| Compound | Case | Theory | E<sub>surf</sub> [J/m²] |
|---|---|---|---|
| 2H-ScCuO<sub>2</sub> (11-20) surface | 4.9 Å slab | PBE | 1.07 |